First-principles data

Within HSE06 on r²SCAN geometries, an O atom (bonded to 2 In and 1 Zn; 3.08 Å from the defect) at an O vacancy holding one H (charge +1; as H on metal; the missing O was bonded to 2 In and 1 Ga; nearest metals Ga at 1.7 Å, In at 2.0 Å, In at 2.4 Å, Ga at 3.3 Å and Zn at 3.8 Å) in underdense amorphous InGaZnO<sub>4</sub> of density 4.75 g/cm³ (remark: such values missed their lab check; a learned potential made the glass) is found to have a quadrupole coupling C_Q of ¹⁷O of 5.60 MHz.